At the r2SCAN+rVV10 level, the band of the Si-O stretch of O bonded to Hf and Si (mixed with the Hf-O stretch of O bonded to Hf and Si; one mode per cell) at the reacting site before the step Hf-O-H* + SiH3(NiPr2) → Hf-O-SiH3* + HNiPr2 (earlier: HfCl4 binds at O-H and loses Cl as HCl, then H2O replaces the grafted group's Cl with OH, releasing HCl (three times)) on SiO2(101) (α-cristobalite, 4.9 single silanols/nm²) (supercell cross-section 1.6 nm²) (remark: such values missed their lab check in r2SCAN+rVV10) shows a harmonic frequency ω of 1051 cm-1 and a harmonic wavenumber after deuteration (H → D) of 1045 cm-1. At the DFT (PBEsol) level, the band of the Si-C stretch of CH3 bonded to Si (mixed with the rock of CH3 bonded to Si; 2 modes per cell) at the reacting site after the step O-H* + SiMe2(NMe2)2 → O-SiMe2(NMe2)* + HNMe2 on HfO2(-111) (monoclinic, hydroxylated, terminal OH 2.3/nm², bridging OH 2.3/nm²) (supercell cross-section 1.3 nm²) (remark: such values missed their lab check in r2SCAN+rVV10; the product may have lower forms) shows a harmonic vibrational frequency (intensity-weighted average) of 665 cm-1. According to RPBE at r2SCAN's lattice, Sc on Zr's site next to interstitial H in monoclinic ZrO2 (P21/c) (charge 0, C1 symmetry, local vibrational mode: the highest of 3, mainly a stretch of O-H) (remark: rough, as the stretch pulls hard on its neighbours) has a harmonic frequency ω of 3343 cm-1. At the rev-vdW-DF2 level, the band of the rock of NH2 bonded to Si (the lower in wavenumber of 2 such; one mode per cell) at the reacting site after the step N-MoF5* + N2H4 → N-MoF4(NHNH2)* + HF (earlier: MoF6 binds at N-H and loses F as HF; one surface proton had also moved) on β-Si3N4(0001) with 6.0 NH2 and 6.0 NH per nm² (1.5 nm² cell) (remark: such values missed their lab check in r2SCAN+rVV10; the product may have lower forms; less sure, as it couples to atoms that were held) shows a harmonic frequency ω of 754 cm-1. At the HSE06 at r2SCAN's lattice level, the Al_{Ga}–H_{i} pair in gallium nitride (GaN) (charge +1, Cs symmetry, local vibrational mode: the 3rd highest of 6, in a phonon gap) (remark: its lab check passed, but had no case like this) shows a harmonic frequency ω of 508 cm-1. According to rev-vdW-DF2, the band of the Si-H stretch of SiH bonded to two Cl and Ge (one mode per cell) at the reacting site after the step SiH2Cl2(g) → SiHCl2* + H* (at neighbouring atoms of two dimers in one row (bare Ge and bare Ge)) on clean, 2×1-reconstructed (001) face of silicon (supercell cross-section 2.4 nm²) (remark: the product may have lower forms) has a harmonic frequency ω of 2150 cm-1. According to PBEsol at r2SCAN's lattice, the V_{O}–H_{i} pair in alpha-alumina (charge +1, C2 symmetry, local vibrational mode: the 2nd highest of 3) (remark: the H fills the vacancy) has a harmonic frequency ω of 1111 cm-1. At the HSE06 at r2SCAN's lattice level, Si on C's site in 4H-SiC (P63mc) (4H polytype, charge 0, C3v symmetry, local vibrational mode: the highest of 2, mainly a stretch of Si-Si, in a phonon gap) (remark: its lab check passed, but had no case like this) shows a harmonic frequency ω of 679 cm-1. According to HSE06 at r2SCAN's lattice, the Si_{In}–H_{i} pair in bixbyite indium oxide (Ia-3) (charge +2, C1 symmetry, local vibrational mode: the 2nd highest of 7, a bend or wag of H across its bond to O) has a harmonic frequency ω of 1009 cm-1. According to ωB97X-D3(BJ), gaseous AlOCl2⁺ (singlet, rearranged, cation of: dichlorooxoaluminium) has a harmonic vibrational frequency of mode 1 of 6 (ascending order) of 123 cm-1, a harmonic vibrational frequency of mode 2 of 6 (ascending order) of 155 cm-1, a harmonic vibrational frequency of mode 3 of 6 (ascending order) of 294 cm-1, a harmonic vibrational frequency of mode 4 of 6 (ascending order) of 541 cm-1, a harmonic vibrational frequency of mode 5 of 6 (ascending order) of 701 cm-1 and a harmonic vibrational frequency of mode 6 of 6 (ascending order) of 937 cm-1. At the r2SCAN meta-GGA level, the Li_{Ga}–N_{O} pair in β-gallium oxide (C2/m) (charge 0, at a 6-fold site of Ga and a 3-fold site of O, C1 symmetry, local vibrational mode: the only one, mainly a stretch of O-N) (remark: its lab check passed, but had no case like this) shows a harmonic frequency ω of 1057 cm-1, a harmonic wavenumber after ¹⁴N → ¹⁵N isotopic substitution at the defect N atom of 1037 cm-1 and a ¹⁸O-labelled mode wavenumber in the harmonic approximation (label replacing one ¹⁶O at 1.37 Å from the N of the defect) of 1031 cm-1. At the rev-vdW-DF2 level, the band of the rock of NH2 bonded to Al (mixed with the wag of NH2 bonded to Al; bend of NH bonded to Al and Hf; the lower in wavenumber of 2 such; one mode per cell) at the reacting site after the step N-H* + Hf(NMe2)4 → N-Hf(NMe2)3* + HNMe2 on AlN(10-10), with one NH2 on each top Al and one H on each top N (0.9 nm² cell) (remark: the product may have lower forms; less sure, as it couples to atoms that were held) shows a harmonic frequency ω of 647 cm-1. According to DFT (PBEsol), the band of the C-H stretch of CH bonded to two C (4 modes per cell) at the reacting site after the step aniline → NHPh* + H* (aniline dissociates at a bond to H) on clean (111) surface of copper (supercell cross-section 0.9 nm²) (remark: such values missed their lab check in r2SCAN+rVV10; the product may have lower forms) has a harmonic vibrational frequency (intensity-weighted average) of 3099 cm-1. According to rev-vdW-DF2, the band of the bend of GeH bonded to three Ge (2 modes per cell) at the reacting site after the step Si2H6(g) → Si2H5* + H* (at neighbouring atoms of two dimers in one row (bare Ge and bare Ge)) on clean Ge(001)-2×1 (2.6 nm² cell) (remark: the product may have lower forms) has a harmonic vibrational frequency (intensity-weighted average) of 520 cm-1. At the ωB97X-D3(BJ) level, gaseous ZrClBr (name: bromochlorozirconium) shows a harmonic vibrational frequency of mode 1 of 3 (ascending order) of 42 cm-1, a harmonic vibrational frequency of mode 2 of 3 (ascending order) of 270 cm-1 and a harmonic vibrational frequency of mode 3 of 3 (ascending order) of 397 cm-1. According to r2SCAN meta-GGA, the C_{O}–C_{O} pair in ordered Hf0.5Zr0.5O2 (Pc) (polar orthorhombic phase, Hf and Zr in alternate (001) planes, charge 0, at a 4-fold site of O, C1 symmetry, local vibrational mode: the only one, mainly a stretch of C-C) (remark: its lab check passed, but had no case like this) has a harmonic frequency ω of 1402 cm-1 and a wavenumber ν̃ in the harmonic approximation with both defect C atoms labelled with C-13 instead of C-12 of 1347 cm-1.